DFT results

Compound	Space group	Method	States at the Fermi level [per eV per atom]
Ge₂MgZr₂	P4/mbm, tetragonal	r²SCAN	0.38